Calculated properties

Crystal & Space group & Method & Result \\
\hline
C12H12BiI3N2 & P-1 & r²SCAN+rVV10 shifted to the HSE06 gap & refractive index at long wavelengths 2.00; electronic permittivity 3.98; refractive index at 589 nm 2.09; birefringence at long wavelengths 0.194; birefringence at 589 nm 0.246; Abbe number 13 \\
tetragonal Y$_2$CaGe$_2$ & P4/mbm & DFT-r2SCAN & field gradient Vzz (Ca) 0.36 ×10²¹ V/m²; field gradient's asymmetry (Ca) 0.00; quadrupole coupling size (Ca) 0.351 MHz; highest NQR line (Ca) 0.075 MHz; field gradient Vzz (Y) 2.60 ×10²¹ V/m²; field gradient's asymmetry (Y) 0.63 \\
monoclinic AlNa$_3$O$_3$ & P2$_1$/c & DFT-r2SCAN & distance to the next valence band 0.00 eV \\
triclinic KH$_2$ICl$_8$ & P$\bar{1}$ & DFT-HSE06 & calculated least direct gap 2.79 eV; calculated band gap with spin-orbit coupling 2.49 eV; calculated least direct gap with spin-orbit coupling 2.53 eV \\
SrReF6 & R-3 & DFT-HSE06 & calculated least direct gap 4.25 eV \\
Mn6O5F7 & C2 & DFT-HSE06 & sizes of the largest moments within atomic spheres (Mn) 3.64 μB; sizes of the largest moments within atomic spheres (O) 0.12 μB \\
tetragonal Pd$_3$RhCa$_2$As$_4$ & P$\bar{4}$m2 & DFT-r2SCAN & interband ε2 (3 eV) 8.1; interband ε2 (5 eV) 7.2 \\
tetragonal Cu$_2$CaO$_2$ & I4$_1$/amd & DFT-r2SCAN & distance to the next valence band 0.00 eV \\
triclinic Mo$_2$La$_3$O$_{10}$ & P1 & r²SCAN+U & electrons per atom (filled shells, La 5d) 1.1; band centre from the valence band top (filled shells, La 5d) -4.48 eV; electrons per atom (filled shells, La 4f) 0.2; band centre from the valence band top (filled shells, La 4f) -3.30 eV; electrons per atom (filled shells, Mo 4d) 3.4; band centre from the valence band top (filled shells, Mo 4d) -5.67 eV \\
triclinic (C$_4$H$_4$N$_2$)(C$_2$I$_2$F$_4$) & P$\bar{1}$ & r²SCAN+rVV10 & mean electron mass 11.00 m_e \\
monoclinic IrRhCa$_2$O$_6$ & C2/m & DFT-r2SCAN & mean Bader basin volume (Ca) 10.7 Å³; mean Bader basin volume (Rh) 11.3 Å³; mean Bader basin volume (Ir) 12.0 Å³; mean Bader basin volume (O) 11.2 Å³ \\
triclinic dicalcium diborate & P$\bar{1}$ & DFT-r2SCAN & mean Bader charge (Ca) 1.63 e; mean Bader charge (B) 2.42 e; mean Bader charge (O) -1.62 e \\